Computed values

HSE06 run on interstitial O near the interfaces of the Si(001)/SiO₂/ZrO₂ stack, in a-SiO₂ at a distance of 0.9 Å from interface 1, where the upper Si(001) surface meets SiO₂, attached to 2 Si when q = +1 and 2 Si when q = -2 (remark: one site in one model; a metastable level; its rebonding leaves an atom further out short of a bond; the defect moves or rebonds away from this site; not converged with the cell's size; this method missed its lab check) finished: vertical level above valence band of Si (charge +1 to 0) = 0.24 eV, relaxation energy after the vertical transition (charge +1 to 0) = 0.19 eV, mass-weighted displacement ΔQ between the charge states (+1/0) = 2.6 amu^½ Å
HSE06 run on interstitial H near the interface of Al2O3 on Si(001), 0.0 Å into the amorphous Al2O3 from interface 2, the lower (001) face of Si against Al2O3, bonded to 1 Si at charge +1, bonded to 1 Si at charge -1 (remark: one site in one model; a metastable level; its rebonding leaves an atom further out short of a bond; this method missed its lab check; includes rebonding) finished: vertical level above valence band of Si (charge 0 to +1) = 0.10 eV, relaxation energy after the vertical transition (charge 0 to +1) = 0.88 eV, mass-weighted displacement ΔQ between the charge states (+1/0) = 3.7 amu^½ Å
HSE06 run on near-interfacial V_Si center in a SiO₂-on-Si(111) stack, 4.9 Å into the Si from interface 1, Si coordination 4 (remark: one site in one model; one charge is only metastable; a nearby site is lower; a lower state of another sort isn't counted; this method missed its lab check) finished: vertical level above valence band of Si (charge +1 to 0) = 0.20 eV, relaxation energy after the vertical transition (charge +1 to 0) = 0.23 eV, mass-weighted displacement ΔQ between the charge states (+1/0) = 5.2 amu^½ Å
HSE06 run on interstitial O near the interfaces of the Si(001)/SiO₂/Hf₀.₅Zr₀.₅O₂ stack, in a-SiO₂ at a distance of 0.9 Å from interface 1, where the upper Si(001) surface meets SiO₂, attached to 2 Si when q = +1 and 2 Si when q = -2 (remark: one site in one model; a metastable level; its rebonding leaves an atom further out short of a bond; the defect moves or rebonds away from this site; not converged with the cell's size; this method missed its lab check) finished: vertical level above valence band of Si (charge +1 to 0) = 0.24 eV, relaxation energy after the vertical transition (charge +1 to 0) = 0.19 eV, mass-weighted displacement ΔQ between the charge states (+1/0) = 2.6 amu^½ Å
HSE06 run on Hf on Si's site near the interface of HfO2 on Si(001), 2.7 Å into the Si from interface 2, the lower (001) face of Si against HfO2, at a site bonded to 4 Si (remark: one site in one model; one charge is only metastable; not converged with the cell's size) finished: vertical level above valence band of Si (charge +1 to 0) = 0.24 eV, relaxation energy after the vertical transition (charge +1 to 0) = 0.31 eV, mass-weighted displacement ΔQ between the charge states (+1/0) = 4.9 amu^½ Å